According to ωB97M-V//ωB97X-D3(BJ), the gas-phase ion-pair formation e⁻ + AlMe2(Me-amd) → AlMe(Me-amd)⁺ + CH3⁻ + e⁻ (Me-amd: N,N'-dimethylacetamidinato) (remark: not checked against measurements) has a thermochemical threshold energy at 0 K of 8.47 eV.
According to B2GP-PLYP-D3(BJ)//ωB97X-D3(BJ), the gas-phase ion-pair formation e⁻ + Si(NsBu2) → Si⁻ + NsBu2⁺ (rearranged) + e⁻ (remark: not checked against measurements) has a thermochemical threshold energy at 0 K of 7.04 eV.
At the PBE0-D3(BJ)//ωB97X-D3(BJ) level, the gas-phase dissociative electron attachment e⁻ + CF3CH=CHF → CF3 + CHF=CH⁻ (parent molecule: (E)-1,3,3,3-tetrafluoropropene) (remark: not checked against measurements) shows a thermochemical threshold energy at 0 K of 3.23 eV.
According to ωB97M-V//ωB97X-D3(BJ), dissociative ionization of gas-phase LaCl3(NH3) by electron impact to give LaCl2(NH3)⁺ + Cl + 2e⁻ (remark: not checked against measurements) has a thermochemical threshold energy at 0 K of 10.76 eV.
At the ωB97M-V//ωB97X-D3(BJ) level, the gas-phase ion-pair formation e⁻ + TaCl4(SMe) → TaCl4⁺ + SMe⁻ + e⁻ (remark: not checked against measurements) shows a thermochemical threshold energy at 0 K of 8.06 eV.
At the CCSD(T)//ωB97X-D3(BJ) level, the gas-phase dissociative electron attachment e⁻ + (SiH3)2O → SiH2(OSiH3)⁻ + H (remark: not checked against measurements) shows a thermochemical threshold energy at 0 K of 2.48 eV.
According to ωB97M-V//ωB97X-D3(BJ), the electron-attachment-induced fragmentation of vapor-phase GeH(OH)3 into Ge(OH)3⁻ and neutral H (remark: not checked against measurements) has a thermochemical threshold energy at 0 K of 0.93 eV.
At the ωB97M-V//ωB97X-D3(BJ) level, the gas-phase dissociative ionization e⁻ + SnMe3(tBu) → SnMe2(tBu)⁺ + CH3 + 2 e⁻ (remark: not checked against measurements) shows a thermochemical threshold energy at 0 K of 9.15 eV.
At the PBE0-D3(BJ)//ωB97X-D3(BJ) level, the gas-phase dissociative electron attachment e⁻ + RuCpH(CO) → RuCp(CO)⁻ + H (remark: not checked against measurements) shows a thermochemical threshold energy at 0 K of 1.68 eV.
At the ωB97M-V//ωB97X-D3(BJ) level, the gas-phase dipolar dissociation e⁻ + CuO → Cu⁺ + O⁻ + e⁻ (remark: not checked against measurements) shows a thermochemical threshold energy at 0 K of 9.07 eV.
According to r2SCAN-D4//ωB97X-D3(BJ), the gas-phase dissociative electron attachment e⁻ + GaEtCl2 → GaEtCl + Cl⁻ (remark: not checked against measurements) has a thermochemical threshold energy at 0 K of 0.75 eV.
According to ωB97M-V//ωB97X-D3(BJ), the gas-phase dissociative ionization e⁻ + B(OEt)3 → B(OEt)2⁺ + OEt + 2 e⁻ (remark: not checked against measurements; a structure keeps a stray imaginary mode) has a thermochemical threshold energy at 0 K of 11.36 eV.
At the ωB97M-V//ωB97X-D3(BJ) level, the polar dissociation of an isolated ReOBr molecule to ReO⁺ and Br⁻ by electron impact (remark: not checked against measurements; a ground state's spin is unsure) shows a thermochemical threshold energy at 0 K of 9.39 eV.
According to CCSD(T)//ωB97X-D3(BJ), the gas-phase dissociative electron attachment e⁻ + SnF(OH)3 → SnF(OH)2 + OH⁻ (remark: not checked against measurements) has a thermochemical threshold energy at 0 K of 2.06 eV.
According to r2SCAN-D4//ωB97X-D3(BJ), the gas-phase dissociative electron attachment e⁻ + Hf(NMe2)2(OH) → Hf(NMe2)(OH)⁻ + NMe2 (remark: not checked against measurements) has a thermochemical threshold energy at 0 K of 3.56 eV.
According to ωB97M-V//ωB97X-D3(BJ), the gas-phase dissociative ionization e⁻ + AlCl2(NEt2) → AlCl(NEt2)⁺ + Cl + 2 e⁻ (remark: not checked against measurements) has a thermochemical threshold energy at 0 K of 11.51 eV.
At the CCSD(T)//ωB97X-D3(BJ) level, dissociative ionization of gas-phase GaHFCl by electron impact to give GaFCl⁺ + H + 2e⁻ (remark: not checked against measurements) shows a thermochemical threshold energy at 0 K of 12.01 eV.
According to CCSD(T)//ωB97X-D3(BJ), the gas-phase ion-pair formation e⁻ + AlH(OMe) → Al(OMe)⁺ + H⁻ + e⁻ (remark: not checked against measurements) has a thermochemical threshold energy at 0 K of 9.43 eV.
At the B2GP-PLYP-D3(BJ)//ωB97X-D3(BJ) level, gas-phase dissociative attachment (e + CF2ClCF2Cl → Cl + CF2ClCF2⁻, anion made up of weakly associated fragments) (parent molecule: 1,2-dichlorotetrafluoroethane) (remark: not checked against measurements) shows a thermochemical threshold energy at 0 K of 1.02 eV.
At the PBE0-D3(BJ)//ωB97X-D3(BJ) level, the gas-phase dissociative ionization e⁻ + TiMe3 → TiMe2⁺ + CH3 + 2 e⁻ (remark: not checked against measurements) shows a thermochemical threshold energy at 0 K of 9.35 eV.
At the r2SCAN-D4//ωB97X-D3(BJ) level, the gas-phase ion-pair formation e⁻ + AsH2(SMe) → AsH2⁺ + SMe⁻ + e⁻ (remark: not checked against measurements) shows a thermochemical threshold energy at 0 K of 10.33 eV.
At the PBE0-D3(BJ)//ωB97X-D3(BJ) level, the electron-induced loss of a singly charged oxygen cation from gas-phase ReOF4 leaving neutral ReF4 and 2 free electrons (remark: not checked against measurements) shows a thermochemical threshold energy at 0 K of 19.94 eV.
At the CCSD(T)//ωB97X-D3(BJ) level, the gas-phase dissociative ionization e⁻ + SiH3(OtBu) → SiH2(OtBu)⁺ + H + 2 e⁻ (remark: not checked against measurements) shows a thermochemical threshold energy at 0 K of 10.57 eV.
At the CCSD(T)//ωB97X-D3(BJ) level, the electron-attachment-induced fragmentation of vapor-phase CFCl2 into CFCl⁻ and neutral Cl (remark: not checked against measurements) shows a thermochemical threshold energy at 0 K of 1.43 eV.
At the PBE0-D3(BJ)//ωB97X-D3(BJ) level, dissociative electron attachment to gas-phase GaH3(THF) yielding GaH3⁻ and tetrahydrofuran (thf: tetrahydrofuran) (remark: not checked against measurements) shows a thermochemical threshold energy at 0 K of 0.32 eV.
At the PBE0-D3(BJ)//ωB97X-D3(BJ) level, the gas-phase dissociative ionization e⁻ + MoCpH(CO) → MoH(CO) + Cp⁺ + 2 e⁻ (remark: not checked against measurements) shows a thermochemical threshold energy at 0 K of 12.14 eV.
According to ωB97M-V//ωB97X-D3(BJ), the gas-phase dissociative electron attachment e⁻ + IrH(CO) → Ir(CO) + H⁻ (remark: not checked against measurements; includes a large, rough spin-orbit shift) has a thermochemical threshold energy at 0 K of 1.87 eV.
According to PBE0-D3(BJ)//ωB97X-D3(BJ), the gas-phase dissociative ionization e⁻ + GeH(OMe)3 → GeH(OMe)2⁺ + OCH3 + 2 e⁻ (remark: not checked against measurements) has a thermochemical threshold energy at 0 K of 10.73 eV.
At the PBE0-D3(BJ)//ωB97X-D3(BJ) level, the electron-induced loss of a singly charged oxygen cation from gas-phase MoOS2 leaving neutral MoS2 and 2 free electrons (remark: not checked against measurements) shows a thermochemical threshold energy at 0 K of 19.47 eV.
According to CCSD(T)//ωB97X-D3(BJ), the ionizing collision of an electron with a free MoF molecule yielding Mo + F⁺ + 2e (remark: not checked against measurements) has a thermochemical threshold energy at 0 K of 22.09 eV.
At the r2SCAN-D4//ωB97X-D3(BJ) level, the electron-induced loss of a singly charged iodine cation from gas-phase CFI2 leaving neutral CFI and 2 free electrons (remark: not checked against measurements) shows a thermochemical threshold energy at 0 K of 12.02 eV.
At the B2GP-PLYP-D3(BJ)//ωB97X-D3(BJ) level, the gas-phase dissociative ionization e⁻ + C3H6 → C2H3⁺ + CH3 + 2 e⁻ (parent molecule: propene) (remark: this method's mean absolute error is over its lab check's limit) shows a thermochemical threshold energy at 0 K of 12.82 eV.